First-principles data

According to r²SCAN+rVV10, the reaction [C2H5O]* + HfI4 → I* + [C2H5O]HfI3 at a full inhibitor layer of ethanol (bound by EtOH + OH* → C2H5O* + H2O; 5.9 per nm²) on amorphous HfO2 surface bearing 6.7 OH groups per nm² (1.19 nm² of surface per supercell) (remark: not checked against measurements; one patch of a glass that a learned potential made; other bonds change too) has a ΔE_rxn (separated reactants → separated products) of 0.11 eV.

According to optB88-vdW//rev-vdW-DF2, the reaction CH2CCHCCH* → CH2CCHCC* + H* on Al/Rh-terminated RhAl(110) (remark: not checked against measurements) has a surface reaction energy ΔE, each adsorbate in its own cell of 0.49 eV.

According to optB88-vdW//rev-vdW-DF2, the reaction Ru(chd)(CO)* → Ru(CO)* + chd* on Ru(10-11) (chd: 1,3-cyclohexadiene) (remark: this method puts whole depositions too far uphill) has a surface reaction energy ΔE, each adsorbate in its own cell of 0.07 eV.

According to RPBE//rev-vdW-DF2, H transfer from adsorbed CHOH to the Ni/Si-terminated NiSi(010) surface (unit cell with b < a < c) to give COH* and H* (remark: not checked against measurements) has a surface reaction energy ΔE, each adsorbate in its own cell of 0.26 eV.